{"formula": "O8Sn2TaV", "sg": "Immm, #71", "xc": "hybrid DFT (HSE06)", "average volume per atom [Å³/atom]": 11.6}
{"formula": "Bi3S2Sb2", "sg": "C2/m, #12", "xc": "PET-OMAD-S (machine-learned potential)", "average volume per atom [Å³/atom]": 29.5}
{"formula": "Na2O4PTl", "sg": "I-42m, #121", "xc": "SevenNet-l3i5 (machine-learned potential)", "average volume per atom [Å³/atom]": 15.3}
{"formula": "Al2Ir3Nb", "sg": "P4/mmm, #123", "xc": "DFT (PBEsol)", "average volume per atom [Å³/atom]": 14.1}